We ran DFT (r2SCAN) on AlPb2NbO6 (I4mm) (Amm2 ordered phase, 100% dissimilar pairs) (remark: doubtful) and found that its directional harmonic mean hole mass ⟨1/mh*⟩⁻¹ is 0.454 m0.

We ran PBE+D3(BJ) on HfSSe (P-3m1) (P-3m1 ordered phase, 12% dissimilar pairs) and found that its energy relative to the P3m1 ordering with 25% unlike pairs is -0.279 meV per atom.

We ran DFT (PBEsol) on CoRu (Pm-3m) (at the lattice parameters of CoFe) and found that its mean nearest-neighbour distance is 2.423 Å and its mean bond length between the Ru site and its 8 nearest neighbours is 2.423 Å.

When Ga2AlP3 (P-3m1) (at the lattice parameters of In2AlP3) is calculated with DFT (PBE), the computed bandgap is 0.0 eV.

When GaAl4As5 (R3m) ((11-20) in-plane biaxial strain of +0.5%) is calculated with DFT (PBEsol), the strain component in the direction normal to (11-20) is -0.300 %.

When TiSi5C6 (P3m1) is calculated with PET-OMAD-S (machine-learned potential), the mean atomic volume is 11 Å³ per atom.

We ran PET-OMAD-S (machine-learned potential) on Na3HfF8 (Cmcm) ((010) in-plane biaxial strain of -3%) and found that its mean atomic volume is 15 Å³ per atom.

We ran PW91 on MgAgZn2 (Fm-3m) and found that its density of states within about 0.2 eV of the Fermi energy is 0.242 states/eV per atom and its avg. Fermi velocity vF is 12.68 10⁵ m/s.

When YScO3 (R-3c) is calculated with DFT (PBEsol), the lowest optical-branch frequency at the BZ center (negative for an imaginary mode) is -177.1 cm⁻¹.

We ran DFT (PBEsol) on Sn2Ge3Si7 (Cm) and found that its density of states within about 0.4 eV of the Fermi energy is 0.186 states/eV per atom.

We ran DFT (PBEsol) on InGaPSb (Pmm2) (+0.8% biaxial strain in the (010) plane) and found that its largest Sb–ligand distance in the first coordination shell is 2.773 Å and its strain component in the direction normal to (010) is -0.485 %.

We ran MACE-MPA-0+D3(BJ) (machine-learned potential) on In8Se7S (P3m1) (under +1.5% shear between [11-20] and [0001]) and found that its strain energy is 0.199 meV per atom and its shear stress σs is 0.145 GPa.